DFT results

r2SCAN + Boltzmann transport with electron-phonon scattering gives LaRh [Cmcm] (axes a < c < b) (remark: this method missed its lab check on Hall coefficients for a constant mean free path) an ordinary low-field Hall coefficient R_H for B ∥ a at 295 K (negative for electrons) of -6.10 ×10⁻¹⁰ m³/C, an ordinary low-field Hall coefficient R_H for B ∥ b at 295 K (negative for electrons) of 8.40 ×10⁻¹⁰ m³/C, an initial slope dρ_H/dB of the ordinary Hall resistivity at 295 K for B ∥ c (negative if electron-like) of -26.2 ×10⁻¹⁰ m³/C, a direction-averaged ordinary low-field Hall coefficient R_H at 295 K (negative for electrons) of -7.98 ×10⁻¹⁰ m³/C and a phonon-limited μ_H at 295 K (from directional averages) of 28 cm²/(V s).
r2SCAN + Boltzmann transport with a constant relaxation time gives Ca5Si3 [I4/mcm, No. 140] (r2SCAN structure) (remark: this method missed its lab check on Hall coefficients for a constant mean free path; the structure isn't fully relaxed; the mean Hall coefficient's sign depends on the scattering that is assumed) an ordinary low-field Hall coefficient R_H for B ∥ a at 295 K (negative for electrons) of -143 ×10⁻¹⁰ m³/C, an initial slope dρ_H/dB of the ordinary Hall resistivity at 295 K for B ∥ c (negative if electron-like) of -209 ×10⁻¹⁰ m³/C and a direction-averaged ordinary low-field Hall coefficient R_H at 295 K (negative for electrons) of -165 ×10⁻¹⁰ m³/C.
PBEsol + Boltzmann transport with a constant relaxation time predicts that Nb3AsTe3 [P63/m, No. 176] (r2SCAN structure) (remark: the same calculation in r2SCAN missed its lab check on Hall coefficients for a constant mean free path; so anisotropic that a polycrystal's value can lie far from the mean) has an ordinary low-field Hall coefficient R_H for B ∥ a at 295 K (negative for electrons) of -27.0 ×10⁻¹⁰ m³/C, an initial slope dρ_H/dB of the ordinary Hall resistivity at 295 K for B ∥ c (negative if electron-like) of -20.0 ×10⁻¹⁰ m³/C and a direction-averaged ordinary low-field Hall coefficient R_H at 295 K (negative for electrons) of -24.7 ×10⁻¹⁰ m³/C.
r2SCAN+SOC + Boltzmann transport with a constant relaxation time predicts that Zr2PbC MAX phase (r2SCAN structure) (remark: the same calculation in r2SCAN missed its lab check on Hall coefficients for a constant mean free path; so anisotropic that a polycrystal's value can lie far from the mean) has an ordinary low-field Hall coefficient R_H for B ∥ a at 295 K (negative for electrons) of -8.14 ×10⁻¹⁰ m³/C, an initial slope dρ_H/dB of the ordinary Hall resistivity at 295 K for B ∥ c (negative if electron-like) of -1.46 ×10⁻¹⁰ m³/C and a direction-averaged ordinary low-field Hall coefficient R_H at 295 K (negative for electrons) of -5.92 ×10⁻¹⁰ m³/C.
r2SCAN+SOC + Boltzmann transport with a constant mean free path predicts that YPb2 [Cmcm, No. 63] (r2SCAN structure, axes c < a < b) (remark: the same calculation in r2SCAN missed its lab check; a component's sign depends on the scattering that is assumed) has an ordinary low-field Hall coefficient R_H for B ∥ a at 295 K (negative for electrons) of 0.453 ×10⁻¹⁰ m³/C, an ordinary low-field Hall coefficient R_H for B ∥ b at 295 K (negative for electrons) of 0.866 ×10⁻¹⁰ m³/C, an initial slope dρ_H/dB of the ordinary Hall resistivity at 295 K for B ∥ c (negative if electron-like) of 0.447 ×10⁻¹⁰ m³/C and a direction-averaged ordinary low-field Hall coefficient R_H at 295 K (negative for electrons) of 0.589 ×10⁻¹⁰ m³/C.
PBEsol + Boltzmann transport with a constant relaxation time gives body-centered cubic niobium metal (r2SCAN structure) (remark: the same calculation in r2SCAN missed its lab check on Hall coefficients for a constant mean free path) an ordinary Hall coefficient for ω_cτ ≪ 1 at 295 K (R_H < 0 for electrons) of 0.775 ×10⁻¹⁰ m³/C.
LAK + Boltzmann transport with a constant mean free path predicts that β1-Mg3In (r2SCAN structure) (remark: the same calculation in r2SCAN missed its lab check) has an ordinary low-field Hall coefficient R_H for B ∥ a at 295 K (negative for electrons) of 1.61 ×10⁻¹⁰ m³/C, an initial slope dρ_H/dB of the ordinary Hall resistivity at 295 K for B ∥ c (negative if electron-like) of -1.71 ×10⁻¹⁰ m³/C and a direction-averaged ordinary low-field Hall coefficient R_H at 295 K (negative for electrons) of 0.508 ×10⁻¹⁰ m³/C.
r2SCAN+SOC + Boltzmann transport with a constant mean free path predicts that hexagonal barium titanium sulfide [P63/mmc, No. 194] (r2SCAN structure) (remark: the same calculation in r2SCAN missed its lab check; its Fermi surface is small, so slight doping could change this greatly; it has a gap, or nearly one, in some functional, so may be no metal; a component's sign depends on the scattering that is assumed; may not be converged) has an ordinary low-field Hall coefficient R_H for B ∥ a at 295 K (negative for electrons) of -94.7 ×10⁻¹⁰ m³/C, an initial slope dρ_H/dB of the ordinary Hall resistivity at 295 K for B ∥ c (negative if electron-like) of 187 ×10⁻¹⁰ m³/C and a direction-averaged ordinary low-field Hall coefficient R_H at 295 K (negative for electrons) of -0.875 ×10⁻¹⁰ m³/C.
PBEsol + Boltzmann transport with a constant relaxation time gives Ca2Pd3Sb4 [I4/mmm, No. 139] (r2SCAN structure) (remark: the same calculation in r2SCAN missed its lab check on Hall coefficients for a constant mean free path; a component's sign depends on the scattering that is assumed; may not be converged; so anisotropic that a polycrystal's value can lie far from the mean) an ordinary low-field Hall coefficient R_H for B ∥ a at 295 K (negative for electrons) of 2.55 ×10⁻¹⁰ m³/C, an initial slope dρ_H/dB of the ordinary Hall resistivity at 295 K for B ∥ c (negative if electron-like) of -2.54 ×10⁻¹⁰ m³/C and a direction-averaged ordinary low-field Hall coefficient R_H at 295 K (negative for electrons) of 0.852 ×10⁻¹⁰ m³/C.
HSE06 + Boltzmann transport with a constant mean free path gives tetragonal BaNi2As2 (r2SCAN structure) (remark: the same calculation in r2SCAN missed its lab check; a component's sign depends on the scattering that is assumed; so anisotropic that a polycrystal's value can lie far from the mean) an ordinary low-field Hall coefficient R_H for B ∥ a at 295 K (negative for electrons) of -0.750 ×10⁻¹⁰ m³/C, an initial slope dρ_H/dB of the ordinary Hall resistivity at 295 K for B ∥ c (negative if electron-like) of 0.476 ×10⁻¹⁰ m³/C and a direction-averaged ordinary low-field Hall coefficient R_H at 295 K (negative for electrons) of -0.341 ×10⁻¹⁰ m³/C.
r2SCAN + Boltzmann transport with a constant mean free path gives tetragonal pentavanadium trisilicide (r2SCAN structure) (remark: this method missed its lab check; the mean Hall coefficient's sign depends on the scattering that is assumed; the bands' parts of the mean Hall coefficient nearly cancel, so unequal scattering could change even its sign) an ordinary low-field Hall coefficient R_H for B ∥ a at 295 K (negative for electrons) of 1.07 ×10⁻¹⁰ m³/C, an initial slope dρ_H/dB of the ordinary Hall resistivity at 295 K for B ∥ c (negative if electron-like) of 3.91 ×10⁻¹⁰ m³/C and a direction-averaged ordinary low-field Hall coefficient R_H at 295 K (negative for electrons) of 2.01 ×10⁻¹⁰ m³/C.
r2SCAN+SOC + Boltzmann transport with a constant relaxation time predicts that skutterudite rhodium triphosphide (r2SCAN structure) (remark: the same calculation in r2SCAN missed its lab check on Hall coefficients for a constant mean free path; its Fermi surface is small, so slight doping could change this greatly; the mean Hall coefficient's sign depends on the scattering that is assumed) has an ordinary Hall coefficient for ω_cτ ≪ 1 at 295 K (R_H < 0 for electrons) of 390 ×10⁻¹⁰ m³/C.
r2SCAN + Boltzmann transport with a constant relaxation time predicts that Tl-1212 TlSr2CaCu2O7 (r2SCAN structure) (remark: this method missed its lab check on Hall coefficients for a constant mean free path; a component's sign depends on the scattering that is assumed; so anisotropic that a polycrystal's value can lie far from the mean) has an ordinary low-field Hall coefficient R_H for B ∥ a at 295 K (negative for electrons) of -20.6 ×10⁻¹⁰ m³/C, an initial slope dρ_H/dB of the ordinary Hall resistivity at 295 K for B ∥ c (negative if electron-like) of 2.91 ×10⁻¹⁰ m³/C and a direction-averaged ordinary low-field Hall coefficient R_H at 295 K (negative for electrons) of -12.8 ×10⁻¹⁰ m³/C.
PBEsol + Boltzmann transport with a constant mean free path gives fcc thallium metal (r2SCAN structure) (remark: the same calculation in r2SCAN missed its lab check; the lattice has imaginary phonons at 295 K in one or more functionals) an ordinary Hall coefficient for ω_cτ ≪ 1 at 295 K (R_H < 0 for electrons) of 0.936 ×10⁻¹⁰ m³/C.
HSE06 + Boltzmann transport with a constant relaxation time predicts that La3TlC [Pm-3m] (r2SCAN structure) (remark: the same calculation in r2SCAN missed its lab check on Hall coefficients for a constant mean free path) has an ordinary Hall coefficient for ω_cτ ≪ 1 at 295 K (R_H < 0 for electrons) of 17.7 ×10⁻¹⁰ m³/C.
r2SCAN+SOC + Boltzmann transport with a constant mean free path gives CaPtIn [Pnma, No. 62] (r2SCAN structure, axes b < a < c) (remark: the same calculation in r2SCAN missed its lab check; so anisotropic that a polycrystal's value can lie far from the mean) an ordinary low-field Hall coefficient R_H for B ∥ a at 295 K (negative for electrons) of 4.66 ×10⁻¹⁰ m³/C, an ordinary low-field Hall coefficient R_H for B ∥ b at 295 K (negative for electrons) of -4.08 ×10⁻¹⁰ m³/C, an initial slope dρ_H/dB of the ordinary Hall resistivity at 295 K for B ∥ c (negative if electron-like) of 3.43 ×10⁻¹⁰ m³/C and a direction-averaged ordinary low-field Hall coefficient R_H at 295 K (negative for electrons) of 1.34 ×10⁻¹⁰ m³/C.
HSE06 + Boltzmann transport with a constant mean free path gives ZrCuSi [Pnma, No. 62] (r2SCAN structure, axes b < a < c) (remark: the same calculation in r2SCAN missed its lab check) an ordinary low-field Hall coefficient R_H for B ∥ a at 295 K (negative for electrons) of 3.16 ×10⁻¹⁰ m³/C, an ordinary low-field Hall coefficient R_H for B ∥ b at 295 K (negative for electrons) of 4.44 ×10⁻¹⁰ m³/C, an initial slope dρ_H/dB of the ordinary Hall resistivity at 295 K for B ∥ c (negative if electron-like) of 1.22 ×10⁻¹⁰ m³/C and a direction-averaged ordinary low-field Hall coefficient R_H at 295 K (negative for electrons) of 2.94 ×10⁻¹⁰ m³/C.
HSE06 + Boltzmann transport with a constant relaxation time predicts that PtAg3 [Pm-3m, No. 221] (r2SCAN structure) (remark: the same calculation in r2SCAN missed its lab check on Hall coefficients for a constant mean free path) has an ordinary Hall coefficient for ω_cτ ≪ 1 at 295 K (R_H < 0 for electrons) of -1.05 ×10⁻¹⁰ m³/C.
r2SCAN+SOC + Boltzmann transport with a constant relaxation time gives Chevrel phase InMo6Se8 [R-3] (r2SCAN structure) (remark: the same calculation in r2SCAN missed its lab check on Hall coefficients for a constant mean free path; a component's sign depends on the scattering that is assumed) an ordinary low-field Hall coefficient R_H for B ∥ a at 295 K (negative for electrons) of -7.22 ×10⁻¹⁰ m³/C, an initial slope dρ_H/dB of the ordinary Hall resistivity at 295 K for B ∥ c (negative if electron-like) of -7.47 ×10⁻¹⁰ m³/C and a direction-averaged ordinary low-field Hall coefficient R_H at 295 K (negative for electrons) of -7.30 ×10⁻¹⁰ m³/C.
HSE06 + Boltzmann transport with a constant mean free path gives Ta5Ni4P4 [I4/m, No. 87] (r2SCAN structure) (remark: the same calculation in r2SCAN missed its lab check) an ordinary low-field Hall coefficient R_H for B ∥ a at 295 K (negative for electrons) of 3.79 ×10⁻¹⁰ m³/C, an initial slope dρ_H/dB of the ordinary Hall resistivity at 295 K for B ∥ c (negative if electron-like) of 1.74 ×10⁻¹⁰ m³/C and a direction-averaged ordinary low-field Hall coefficient R_H at 295 K (negative for electrons) of 3.10 ×10⁻¹⁰ m³/C.
r2SCAN+SOC + Boltzmann transport with a constant mean free path predicts that LaAuCd [P-62m, No. 189] (r2SCAN structure) (remark: the same calculation in r2SCAN missed its lab check; a component's sign depends on the scattering that is assumed) has an ordinary low-field Hall coefficient R_H for B ∥ a at 295 K (negative for electrons) of 0.541 ×10⁻¹⁰ m³/C, an initial slope dρ_H/dB of the ordinary Hall resistivity at 295 K for B ∥ c (negative if electron-like) of 2.83 ×10⁻¹⁰ m³/C and a direction-averaged ordinary low-field Hall coefficient R_H at 295 K (negative for electrons) of 1.30 ×10⁻¹⁰ m³/C.
r2SCAN+SOC + Boltzmann transport with a constant relaxation time gives Lu3Ir [Pnma, No. 62] (r2SCAN structure, axes c < a < b) (remark: the same calculation in r2SCAN missed its lab check on Hall coefficients for a constant mean free path; the mean Hall coefficient's sign depends on the scattering that is assumed) an ordinary low-field Hall coefficient R_H for B ∥ a at 295 K (negative for electrons) of -1.12 ×10⁻¹⁰ m³/C, an ordinary low-field Hall coefficient R_H for B ∥ b at 295 K (negative for electrons) of 3.71 ×10⁻¹⁰ m³/C, an initial slope dρ_H/dB of the ordinary Hall resistivity at 295 K for B ∥ c (negative if electron-like) of 14.5 ×10⁻¹⁰ m³/C and a direction-averaged ordinary low-field Hall coefficient R_H at 295 K (negative for electrons) of 5.69 ×10⁻¹⁰ m³/C.
PBEsol + Boltzmann transport with a constant relaxation time predicts that SrIrIn4 [Pmma, No. 51] (r2SCAN structure, axes b < c < a) (remark: the same calculation in r2SCAN missed its lab check on Hall coefficients for a constant mean free path) has an ordinary low-field Hall coefficient R_H for B ∥ a at 295 K (negative for electrons) of 10.1 ×10⁻¹⁰ m³/C, an ordinary low-field Hall coefficient R_H for B ∥ b at 295 K (negative for electrons) of 10.6 ×10⁻¹⁰ m³/C, an initial slope dρ_H/dB of the ordinary Hall resistivity at 295 K for B ∥ c (negative if electron-like) of 6.79 ×10⁻¹⁰ m³/C and a direction-averaged ordinary low-field Hall coefficient R_H at 295 K (negative for electrons) of 9.15 ×10⁻¹⁰ m³/C.
HSE06 + Boltzmann transport with a constant relaxation time gives ReAl12 [Im-3] (r2SCAN structure) (remark: the same calculation in r2SCAN missed its lab check on Hall coefficients for a constant mean free path) an ordinary Hall coefficient for ω_cτ ≪ 1 at 295 K (R_H < 0 for electrons) of 9.00 ×10⁻¹⁰ m³/C.